According to HSE, the (001) pseudobrookite-type TiSc2O5 surface (20.0 Å film) has a surface formation energy of 1.15 J m⁻². According to HSE, the (10-10) surface of MgCuAs (P63mc) (7.1 Å film) (remark: doubtful: it includes the strain energy of another functional's geometry) has a surface formation energy of 1.01 J m⁻². According to r²SCAN, Re substituting for Al (4-fold site) in θ-Al2O3 (C2/m) (6.25% Re) has a total spin moment ms of the cell of 2 Bohr magnetons and a max. atomic spin moment ms of 1.080 Bohr magnetons. According to MS1, the (100) Pt7V surface (I4/mmm) (9.7 Å film) has a work function of 5.38 eV. According to revTPSS, TiSiO4 (titanium orthosilicate) (Pmmm) has a hole conductivity effective mass (directional harmonic mean) of 1.971 m₀. According to GGA-PBEsol, a (001)-oriented surface of BiO2 (bismuth dioxide) (C2/c) (11.9 Å film) has a surface formation energy of 1.11 J m⁻². At the HSE03 level, the (100) CaCs2Cl2I2 surface (I4/mmm) (8.1 Å film) shows a valence band maximum below the vacuum level of 5.69 eV. At the GGA-PBEsol level, TmMnO3 (thulium manganite) (Pnma) shows an atomic volume of 10.5 A^3/atom. According to GGA-PBEsol, SnZn5Ca5Li (Imm2) has a formation energy of -0.26 eV per atom. According to HSE, K2Na2CuPdS4 (Cm) (remark: doubtful: it includes the strain energy of another functional's geometry) has a formation energy of -0.88 eV per atom. At the DFT-LDA level, the (10-10) D019 Ir3Mo surface (4.7 Å film) (remark: doubtful: it includes the strain energy of another functional's geometry) shows a surface formation energy of 3.73 J m⁻². According to r²SCAN, Fe3MnHf4 (P4/mmm) has a K0 of 87 GPa. At the HISS level, an ultrathin sheet of GaTaOCl4 shows a valence band maximum below the vacuum level of 8.08 eV. At the GGA-PBEsol level, neutral interstitial nitrogen in CrTiHf4C4 (C2/m) (30-atom cell, from the pure elements) shows an E_form of -3.57 eV. At the HSE level, Pb substituting for Ga in Ni2AuGa (P4/mmm) (1 in 8) shows a substitutional energy of 1.45 eV. At the sX-LDA level, the (010) BaI2O6 surface (C2/c) (7.9 Å film) shows a calculated band gap Eg of 4.79 eV.